Q: What does r2SCAN meta-GGA give for AgZnGa intermetallic (I4mm)?
A: The optical dielectric constant (real part, 633 nm) is -18 and the imaginary part of the dielectric function at 633 nm is 22.

Task: estimate the r2SCAN meta-GGA result for Ba3ZnGe2O8 (P-3m1).
Answer: valence-band separation Ev1 − Ev2 0.00 eV

Task: estimate the r2SCAN shifted to the HSE06 gap result for Co2Si-type Sr2Ge.
Answer: refractive index extrapolated to infinite wavelength 3.58, optical dielectric constant 12.8, real part of the complex refractive index at 589 nm 4.18, optical anisotropy Δn in the long-wavelength limit 0.077, birefringence at 589 nm 0.739 and threshold energy for direct absorption of 1 per micrometer 0.85 eV

Q: What does r2SCAN meta-GGA give for NaEu(SeO4)2 (P-1)?
A: The mh* (10° from c) is 5.8 m0, the hole eff. mass (20° from [110]) is 14 m0 and the hole eff. mass (13° from [1−10]) is 28 m0.

Q: What does r2SCAN+rVV10 give for Rb3PuBr7 (Cm)?
A: The enthalpy of formation is -1.8 eV atom⁻¹.

Q: What does r2SCAN+U give for the lanthanum magnesium vanadium oxide La2MgVO6 (P21/c)?
A: The main component Vzz of the EFG tensor at La is -9.51 ×10²¹ V/m², the ηQ(La) is 0.72, the magnitude of e²qQ/h at the La site is 47.4 MHz, the frequency of the uppermost La NQR line is 9.59 MHz, the main component Vzz of the EFG tensor at Mg is 0.32 ×10²¹ V/m² and the ηQ(Mg) is 0.58.

Q: What does r2SCAN meta-GGA give for Sc2AgZn2 intermetallic (P4/mbm)?
A: The volume per atom is 18 Å3/atom.

Task: estimate the r2SCAN meta-GGA result for LaGdOs2P2O2 (P4mm).
Answer: average QTAIM charge of La 2.01 e, average QTAIM charge of Gd 2.05 e, average QTAIM charge of Os -0.25 e, average QTAIM charge of P -0.43 e and average QTAIM charge of O -1.36 e

Q: What does r2SCAN meta-GGA give for Cu6GeMoS8 (F-43m)?
A: The shear modulus of elasticity is 26.0 GPa, the Young's modulus (Y) is 70.8 GPa, the Poisson's ratio σ is 0.36, the crystal density is 4.62 g/cm³, the B is 86.0 GPa and the A^U is 0.54.

Task: estimate the r2SCAN+rVV10 result for C6H9BBr3P (P21/c).
Answer: mean atoms-in-molecules (AIM) basin volume for C 14.0 Å^3, mean atoms-in-molecules (AIM) basin volume for H 6.5 Å^3, mean atoms-in-molecules (AIM) basin volume for B 4.6 Å^3, mean atoms-in-molecules (AIM) basin volume for P 9.1 Å^3 and mean atoms-in-molecules (AIM) basin volume for Br 38.2 Å^3

Q: What does r2SCAN meta-GGA give for the potassium cadmium beryllium sulfide K2CdBe2S4 (C2/m)?
A: The energy above the ground-state hull is 45 meV/atom, the cohesion energy is 3.64 eV atom⁻¹ and the crystal density is 2.97 g/cm³.

Q: What does r2SCAN+rVV10 give for the hafnium zirconium bismuth antimonide HfZrBiSb (P-3m1)?
A: The electronic DOS at the Fermi energy is 0.35 per eV per atom.

Q: What does r2SCAN meta-GGA give for the silver zinc fluoride AgZnF3 (Cmcm)?
A: The mean atoms-in-molecules (AIM) basin volume for Ag is 19.6 Å^3, the mean atoms-in-molecules (AIM) basin volume for Zn is 8.2 Å^3 and the mean atoms-in-molecules (AIM) basin volume for F is 12.8 Å^3.

Q: What does r2SCAN meta-GGA give for Sr2CuAu3Sn4 intermetallic (P-4m2)?
A: The optical dielectric constant (real part, 633 nm) is -3.3 and the imaginary part of the dielectric function at 633 nm is 10.

Q: What does r2SCAN meta-GGA give for CaIrZnSn (Cmc21)?
A: The absorptive part of the interband relative permittivity at 0.5 eV is 52, the absorptive part of the interband relative permittivity at 0.75 eV is 36, the absorptive part of the interband relative permittivity at 1 eV is 32, the absorptive part of the interband relative permittivity at 1.25 eV is 31, the absorptive part of the interband relative permittivity at 1.5 eV is 23 and the absorptive part of the interband relative permittivity at 2 eV is 11.

Q: What does r2SCAN meta-GGA give for the zirconium cobalt hydride Zr2CoH5 (P4/ncc)?
A: The unscreened plasma frequency is 2.80 eV, the rms band velocity at the Fermi level is 3.55 ×10⁵ m/s, the ρ0λ product is 23.2 ×10⁻¹⁶ Ω m², the ωp,min is 2.64 eV, the largest principal value of ωp is 3.10 eV and the best-axis ρλ is 19.6 ×10⁻¹⁶ Ω m².

Q: What does r2SCAN meta-GGA give for Zr2Ta intermetallic (Cm)?
A: The volume per atom is 21 Å3/atom.

Q: What does r2SCAN meta-GGA give for the rhodium ruthenium iridium selenide Rh2RuIrSe8 (P2/m)?
A: The volume-normalised absorption cross-section of a small spherical particle in water over 400–700 nm is 8.5 μm²/μm³ and the volume-normalised absorption cross-section of a small spherical particle in water over 700–1350 nm is 6.7 μm²/μm³.

Q: What does r2SCAN meta-GGA give for YOF (Pnma)?
A: The me*[100] is 1.8 m0, the electron effective mass along b is 2.9 m0 and the electron mass parallel to the c-axis is 21 m0.

Task: estimate the r2SCAN meta-GGA result for the iron cobalt germanide Fe5CoGe6 (P2/m).
Answer: volume per atom 14 Å3/atom

Q: What does r2SCAN meta-GGA give for Sc4Co2NiGa intermetallic (R-3m)?
A: The absorptive part ε2 of the interband dielectric function averaged from 800 to 2500 nm is 32.

Q: What does r2SCAN meta-GGA give for SrCu2(BO3)2 (I4/mcm)?
A: The shear modulus of elasticity is 33.1 GPa, the Young's modulus (Y) is 88.0 GPa, the Poisson's ratio σ is 0.33, the crystal density is 4.08 g/cm³, the B is 58.6 GPa and the A^U is 18.
As measured, SrCu2(BO3)2 (tetragonal, I-42m) has a density of 4.1 g/cm³.

Q: What does r2SCAN meta-GGA give for ordered RhSn0.75Ge0.25 (Pm)?
A: The volume-normalised absorption cross-section of a small spherical particle in water over 400–700 nm is 17 μm²/μm³ and the volume-normalised absorption cross-section of a small spherical particle in water over 700–1350 nm is 4.5 μm²/μm³.

Task: estimate the r2SCAN meta-GGA result for the strontium neptunium plutonium oxide Sr2NpPuO6 (P21/c).
Answer: electron effective mass in a direction tilted 8 degrees from the c axis 5.9 m0, electron effective mass along b 6.9 m0 and me* (8° from a*) 30 m0

Q: What does r2SCAN meta-GGA give for Mg2Al5 intermetallic (C2/c)?
A: The volume per atom is 18 Å3/atom.

Task: estimate the r2SCAN meta-GGA result for LaY5Se6 (C2/m).
Answer: luminous transmittance of a 10 nm thick film 75 %, hyperbolic bandwidth 0.00 eV and absorptive part ε2 of the interband dielectric function averaged from 800 to 2500 nm 3.9

Task: estimate the r2SCAN+rVV10 result for ordered CsMg0.5Cd0.5P (P-4m2).
Answer: basal-plane hole effective mass 0.48 m0 and hole effective mass along the c axis 7.0 m0

Q: What does r2SCAN meta-GGA give for the barium aluminum hydride Ba2AlH7 (C2/c)?
A: The mean atoms-in-molecules (AIM) basin volume for Ba is 26.8 Å^3, the mean atoms-in-molecules (AIM) basin volume for Al is 4.5 Å^3 and the mean atoms-in-molecules (AIM) basin volume for H is 11.8 Å^3.

Task: estimate the r2SCAN meta-GGA result for La2Cu3Zn5 (P-4m2).
Answer: shortest Cu–Cu bond length 2.45 angstrom, shortest Cu–Zn distance 2.45 angstrom, shortest Zn–Zn bond length 2.55 angstrom and shortest La–Cu distance 3.22 angstrom

Task: estimate the r2SCAN meta-GGA result for the actinium aluminum americium oxide AcAl2AmO6 (P42/ncm).
Answer: energy above the ground-state hull 25 meV/atom, cohesion energy 6.43 eV atom⁻¹, crystal density 9.31 g/cm³ and E_form (SOC) -3.435 eV atom⁻¹

Q: What does r2SCAN meta-GGA give for the barium rhodium palladium arsenide BaRhPdAs2 (I-4m2)?
A: The CIE L* is 64, the a* value is 3, the CIELAB b* (+ yellow, − blue) is 4 and the chroma (C*ab) is 5.

Task: estimate the r2SCAN meta-GGA result for AlB (R3m).
Answer: unscreened Drude plasma frequency ħω_p 8.45 eV, smallest principal value of unscreened ħω_p 7.99 eV, negative of the ratio of the real to the imaginary part of the permittivity at 633 nm 1.1, percentage of solar radiation absorbed by an opaque slab 21 %, luminous transmittance of a 10 nm thick film 15 % and hyperbolic bandwidth 0.03 eV